According to r2SCAN+rVV10, Ac2SiBr2 in P-3m1 has a nearest neighbours (Ac–Si) of 3.18 Å and a nearest neighbours (Ac–Br) of 3.20 Å.
According to DFT (r2SCAN), AuPtNi2 in P4/mmm has a nearest neighbours (Ni–Pt) of 2.60 Å and a nearest neighbours (Ni–Au) of 2.70 Å.
At the DFT (r2SCAN) level, Al6YLa5 in Immm shows a nearest neighbours (Y–Al) of 3.12 Å and a nearest neighbours (La–Al) of 3.21 Å.
At the DFT (r2SCAN) level, Pd3NiTi2HfAs4 in Pm shows a nearest neighbours (Ni–As) of 2.36 Å, a nearest neighbours (Pd–As) of 2.44 Å, a nearest neighbours (Ti–As) of 2.57 Å and a nearest neighbours (Hf–As) of 2.67 Å.
At the DFT (r2SCAN) level, ZnCu8Ca3 in R3m shows a nearest neighbours (Cu–Cu) of 2.51 Å, a nearest neighbours (Cu–Zn) of 2.83 Å and a nearest neighbours (Ca–Cu) of 2.85 Å.
According to r2SCAN+rVV10, SnTlNa2Br6 in R3 has a nearest neighbours (Sn–Br) of 2.78 Å, a nearest neighbours (Na–Br) of 2.90 Å and a nearest neighbours (Tl–Br) of 3.17 Å.
At the DFT (r2SCAN) level, MgPdPtGa in F-43m shows a nearest neighbours (Mg–Pd) of 2.69 Å, a nearest neighbours (Mg–Pt) of 2.69 Å and a nearest neighbours (Pd–Ga) of 2.69 Å.
According to DFT (r2SCAN), EuCd11 in I41/amd has a nearest neighbours (Cd–Cd) of 2.88 Å and a nearest neighbours (Eu–Cd) of 3.63 Å.
At the DFT (r2SCAN) level, PdIrRh6 in C2/m shows a nearest neighbours (Rh–Ir) of 2.67 Å, a nearest neighbours (Rh–Rh) of 2.67 Å and a nearest neighbours (Rh–Pd) of 2.70 Å.
According to DFT (r2SCAN), In2CoLa5 in Pbam has a nearest neighbours (La–Co) of 2.53 Å and a nearest neighbours (La–In) of 3.31 Å.
At the r2SCAN+U level, Sr2VO9As2 in Cc shows a nearest neighbours (V–O) of 1.65 Å, a nearest neighbours (As–O) of 1.66 Å and a nearest neighbours (Sr–O) of 2.53 Å.
According to DFT (r2SCAN), OsLaGe3 in I4mm has a nearest neighbours (Os–Ge) of 2.37 Å and a nearest neighbours (La–Ge) of 3.23 Å.
According to DFT (r2SCAN), Al3GaV12 in Pmmm has a nearest neighbours (V–V) of 2.38 Å, a nearest neighbours (V–Al) of 2.67 Å and a nearest neighbours (V–Ga) of 2.68 Å.
At the DFT (r2SCAN) level, YSc2Hf in R3m shows a nearest neighbours (Sc–Hf) of 3.14 Å and a nearest neighbours (Y–Y) of 3.34 Å.
According to r2SCAN+rVV10, Tl2RbGeS3 in C2/m has a nearest neighbours (Ge–S) of 2.21 Å, a nearest neighbours (Tl–S) of 3.12 Å and a nearest neighbours (Rb–S) of 3.21 Å.
At the DFT (r2SCAN) level, barium carbonate in C2/m shows a nearest neighbours (C–O) of 1.28 Å and a nearest neighbours (Ba–O) of 2.64 Å.